Task: estimate the r²SCAN result for IrNaS2 (space group P-3m1, trigonal).
Answer: net magnetization 0.00 Bohr magnetons per atom